Calculated properties

Within HSE06 on r2SCAN geometries, a Zn atom (bonded to 4 O; 3.51 Å from the defect) at an O vacancy (charge 0; the missing O was bonded to 2 In and 1 Zn; nearest metals In at 1.6 Å, In at 1.9 Å, Zn at 3.4 Å, Zn at 3.4 Å and Zn at 3.5 Å) in low-density amorphous structure of InGaZnO4 at 5.53 grams per cubic centimetre (remark: such values missed their lab check; a learned potential made the glass) is found to have a ⁶⁷Zn quadrupolar coupling constant C_Q of -12.7 MHz.